CrMoW$_{2}$C$_{3}$N (space group #1) | DFT-HSE06 (remark: doubtful: it includes the strain energy of another functional's geometry) | E$_{form}$ 0.05 eV/atom
(10$\bar{1}$0) YLaP$_{2}$ surface (space group #166), slab thickness = 10.6 Å | vdW-DF-C09 (remark: doubtful: the gap is so narrow that the bands may be crossed or inverted) | theoretical energy gap 0.06 eV
ZnPb$_{5}$S$_{5}$Te (space group #8), bismuth atom occupying a sulfur lattice site (site 1 of 5), 1 out of 10 | LAK | theoretical largest energy gap near the Fermi level 0.666 eV | theoretical E$_{LUMO}$ − E$_{HOMO}$ 0.000 eV
Mo$_{4}$Ta$_{2}$C$_{5}$ (space group #1) | SOGGA | density of states within about 0.4 eV of the Fermi energy 0.446 states/eV per atom
(001) strontium nitride fluoride surface (space group #227), slab thickness = 7.9 Å | DFT-r2SCAN | ionization energy 2.49 eV
Al$_{3}$Ti$_{10}$Sb$_{3}$ (space group #189), neutral antimony vacancy, cell size N$_{atoms}$ = 32 | DFT-PBEsol | density of states within about 0.4 eV of the Fermi energy 1.018 states/eV per atom
Hf3TiVN5 (space group R3m), neutral V vacancy, 40-atom cell, from the pure elements | r2SCAN+D3(BJ) (remark: doubtful: it includes the strain energy of another functional's geometry) | defect formation energy 1.35 eV
HfMoGa6 (space group P4/mmm), neutral Hf-on-Ga antisite (next to 8 Ga and 4 Hf), 32-atom cell | r2SCAN+SOC | density of states within about 0.4 eV of the Fermi energy 0.381 states/eV per atom